Simulation summary

bixbyite diindium trioxide, complex formed by a C-on-O substitution and a Ti-on-In substitution, charge +2, spin 1/2, on the In site with 6 O at a mean 2.19 Å, about C1 symmetry, nucleus: In with 5 O at 2.09 to 2.18 Å, 3.5 Å from the atom with the most spin
functional: PBEsol on HSE06 geometries
remark: the isotropic part lacks core polarization
¹¹⁵In isotropic hyperfine constant: 24.5 MHz
anisotropic ¹¹⁵In hyperfine interaction constant b (A∥ = a + 2b): 3.39 MHz

cubic indium monophosphide in F$\bar{4}$3m, cubic, complex formed by a N-on-P substitution and a vacancy on the P sublattice, charge 0, spin 1/2, about C1 symmetry, nucleus: In with 4 P at 2.56 to 2.57 Å, 4.27 Å from the atom with the most spin
functional: PBEsol on HSE06 geometries
remark: this charge is never the stable one; the isotropic part lacks core polarization
¹¹⁵In isotropic hyperfine constant: 107 MHz
anisotropic ¹¹⁵In hyperfine interaction constant b (A∥ = a + 2b): 4.35 MHz